Calculated properties

tetragonal Li2SrTiO4 (space group I-42m), on the lattice of Li2BaTiO4 / PBEsol+D3(BJ) / lowest optical phonon at the zone centre (negative if imaginary): 137.4 cm⁻¹ / mean electronic relative permittivity: 3.621 / long-wavelength refractive index (mean over directions): 1.903 / birefringence (extraordinary less ordinary index): 0.016
rhombohedral AuPd2Sn2Sb (space group R-3m) / DFT-PBEsol / lowest optical phonon at the zone centre (negative if imaginary): 14.36 cm⁻¹
rhombohedral Sr3Zn3BiAs2H3 (space group R3), at 5 GPa / DFT-PBEsol / lowest optical phonon at the zone centre (negative if imaginary): 75.06 cm⁻¹
orthorhombic TiGaSi (space group Cmcm), -2.4% biaxial strain in the (001) plane / SevenNet-0 (machine-learned potential) / lowest optical phonon at the zone centre (negative if imaginary): 62.90 cm⁻¹
rhombohedral Na2ZnSnCl6 (space group R3), on the lattice of Na2CdSnCl6 / DFT (r2SCAN) / lowest optical phonon at the zone centre (negative if imaginary): 29.70 cm⁻¹
trigonal Mg2H2O3 (space group P-3m1) / PET-OMAD-S+D3(BJ) (machine-learned potential) / lowest optical phonon at the zone centre (negative if imaginary): 136.5 cm⁻¹
tetragonal WGeSi (space group P4/mmm) / PET-OMat-S (machine-learned potential) / lowest optical phonon at the zone centre (negative if imaginary): 118.9 cm⁻¹
monoclinic Ba6S5Te (space group C2/m), +4.5% shear strain between [001] and [010] / DFT-PBEsol / lowest optical phonon at the zone centre (negative if imaginary): 59.70 cm⁻¹ / mean electronic relative permittivity: 5.271 / long-wavelength refractive index (mean over directions): 2.296
Cs2LiInCl6 (space group P-3m1), +1.5% uniaxial strain along [1-100] / DFT (r2SCAN) / lowest optical phonon at the zone centre (negative if imaginary): 35.48 cm⁻¹
orthorhombic MgCuAl (space group Imma), at 15 GPa / DFT (r2SCAN) / lowest optical phonon at the zone centre (negative if imaginary): 125.4 cm⁻¹
tetragonal FeGa2Se4 (space group P-42m) / DFT (LDA) (remark: not the ground state) / lowest optical phonon at the zone centre (negative if imaginary): 71.83 cm⁻¹
rhombohedral Ba3Sc4O9 (space group R3), on the lattice of Ba3Lu4O9 / DFT-PBEsol / lowest optical phonon at the zone centre (negative if imaginary): 31.13 cm⁻¹ / mean electronic relative permittivity: 4.656 / long-wavelength refractive index (mean over directions): 2.158 / birefringence (extraordinary less ordinary index): 0.062
trigonal Mn2Ga2Ge (space group P-3m1) / DFT (r2SCAN) / lowest optical phonon at the zone centre (negative if imaginary): 74.34 cm⁻¹
In3TiRh4 (space group P4/mmm) / DFT-PBEsol / lowest optical phonon at the zone centre (negative if imaginary): 104.1 cm⁻¹
cubic LaYGaIn (space group F-43m) / DFT-PBEsol / lowest optical phonon at the zone centre (negative if imaginary): 121.8 cm⁻¹ / electron-phonon coupling constant λ: 0.288 / electrons' mean free path at 300 K: 8.405 nm
hexagonal YScCO (space group P63mc) / DFT (r2SCAN) / lowest optical phonon at the zone centre (negative if imaginary): 79.81 cm⁻¹ / mean electronic relative permittivity: 7.665 / long-wavelength refractive index (mean over directions): 2.768
rhombohedral ZnPbAs2 (space group R3m) / DFT-PBEsol (remark: metallic, and in good metals electrons carry most of the heat; the lattice part leaves out scattering by electrons, so may be too high) / lowest optical phonon at the zone centre (negative if imaginary): 34.42 cm⁻¹ / mean lattice thermal conductivity at 300 K: 8.923 W/(m K) / lattice thermal conductivity across the c axis at 300 K: 10.53 W/(m K) / mean lattice thermal conductivity at 300 K with a single isotope of each element: 9.019 W/(m K)
tetragonal barium tungstate, +3.6% shear strain between [110] and [001] / PBE0+SOC / lowest optical phonon at the zone centre (negative if imaginary): 63.78 cm⁻¹
rhombohedral RbCO3 (space group R-3c), -1.2% biaxial strain in the (11-20) plane / PET-OMat-S (machine-learned potential) / lowest optical phonon at the zone centre (negative if imaginary): 38.30 cm⁻¹
1T-PdS2 (space group P-3m1), on the lattice of PdSe2 / r2SCAN+D3(BJ) / lowest optical phonon at the zone centre (negative if imaginary): 240.4 cm⁻¹
tetragonal Ag2CoSiO4 (space group I-42m) / DFT (r2SCAN) / lowest optical phonon at the zone centre (negative if imaginary): 29.30 cm⁻¹
Mn6N (space group P-31m), -1.6% biaxial strain in the (0001) plane / DFT (r2SCAN) / lowest optical phonon at the zone centre (negative if imaginary): 184.2 cm⁻¹
rhombohedral vanadium diboride (space group R-3m) / PET-OMat-S (machine-learned potential) / lowest optical phonon at the zone centre (negative if imaginary): 280.5 cm⁻¹
tetragonal Mg2SnSiN4 (space group I-42m), at 15 GPa / DFT-PBEsol / lowest optical phonon at the zone centre (negative if imaginary): 195.2 cm⁻¹ / mean lattice thermal conductivity at 300 K: 54.00 W/(m K) / lattice thermal conductivity across the c axis at 300 K: 58.90 W/(m K) / lattice thermal conductivity along the c axis at 300 K: 44.20 W/(m K) / mean lattice thermal conductivity at 300 K with a single isotope of each element: 60.59 W/(m K)
orthorhombic W2CuPd3 (space group Pmm2), on the lattice of W2PtPd3 / DFT (r2SCAN) / lowest optical phonon at the zone centre (negative if imaginary): 66.03 cm⁻¹
orthorhombic lead(II) oxide (space group Pnma), at 3 GPa / r2SCAN+rVV10 / lowest optical phonon at the zone centre (negative if imaginary): 20.43 cm⁻¹
monoclinic lithium platinate (space group C2/m), +1.5% uniaxial strain along [100] / DFT (r2SCAN) / lowest optical phonon at the zone centre (negative if imaginary): 128.3 cm⁻¹ / mean electronic relative permittivity: 5.061 / long-wavelength refractive index (mean over directions): 2.250
orthorhombic WIn2SbO8 (space group Cmmm) / DFT-PBEsol / lowest optical phonon at the zone centre (negative if imaginary): 92.49 cm⁻¹
tetragonal Rh5Ni (space group P4/mmm), +2% uniaxial strain along [001], other dimensions held / MACE-MPA-0 (machine-learned potential) / lowest optical phonon at the zone centre (negative if imaginary): 87.91 cm⁻¹
BaSr2CaZn (space group P4/mmm) / DFT-PBEsol / lowest optical phonon at the zone centre (negative if imaginary): 26.25 cm⁻¹ / resistivity from phonons at 300 K (in the basal plane): 100.1 μΩ cm / resistivity from phonons at 300 K (along c): 91.30 μΩ cm / electron-phonon coupling constant λ: 0.416 / electrons' mean free path at 300 K: 3.170 nm
orthorhombic RbCa2Cl5 (space group Immm) / DFT (r2SCAN) / lowest optical phonon at the zone centre (negative if imaginary): 43.88 cm⁻¹
Ag2HgGeTe4 (space group I-42m) / DFT (r2SCAN) / lowest optical phonon at the zone centre (negative if imaginary): 21.06 cm⁻¹